1. CsCl-type ScCd: PBEsol ωln 12.6 meV, λ⟨ω²⟩ 73 meV²
2. Li₂MgSiS₄ (space group Pc, no. 7): r2SCAN TD-DFT optical penetration depth δp at λ = 30.4 nm 454.9 nm, TD-DFT optical penetration depth δp at λ = 58.4 nm 25.6 nm, reflectivity at 30.4 nm (TDDFT) 0.13 %, reflectivity at 58.4 nm (TDDFT) 5.8 %, α⁻¹(30.4 nm)/α⁻¹(58.4 nm) 17.7
3. LiRu₂Rh₂ (space group R3m, no. 160): r2SCAN mass density 10.17 g cm⁻³, E_coh 5.06 eV/atom, electronic density of states at the Fermi level N(EF) 0.756 per eV per atom
4. AlGeSe (space group P2/m, no. 10): a calculation of effective masses (r²SCAN on HSE06+D3's structure, without spin-orbit coupling) minimum eigenvalue of the hole effective-mass tensor 0.11 mₑ, largest principal effective mass of holes 49.02 mₑ, VB1–VB2 splitting at the VBM 0.71 eV, minimum energy separation to the next conduction band for states near the CBM 0.49 eV, minimum splitting between the top two valence bands near the VBM 0.23 eV